First-principles data

optB86b-vdW on r2SCAN geometries gives cadmium impurity atoms dissolved in palladium silicide (space group P-62m) (Δμi ≤ 0 and vacancy E_f ≥ 0 as the only bounds on the rich limits, no limits from other compounds) (remark: the same calculation in r2SCAN missed its lab check) a Q (V_Pd mechanism, equilibrium, Pd-rich, from the most stable site) of 4.75 eV and an equilibrium Ea for Pd-vacancy-assisted diffusion from the ground-state site, Si-rich of 1.79 eV.